First-principles data

compound  system  theory  remark  Fermi-level-referenced Al 2p binding energy (calibrated with one measured line) [eV]
amorphous Al2O3 layer between (001)-oriented TaN electrodes with an additional 4.8 oxygen atoms per square nanometre  Al atom (bonded to 6 O at 1.88 to 2.05 Å; 3.9 Å into the amorphous Al2O3 from the electrode's outer plane) in a stack  LAK ΔSCF on r2SCAN geometries  atoms' shifts narrowly missed their lab check; one small model of the interface; the stack has a lower, rebuilt form; the oxide's binding energies are probably too high  75.75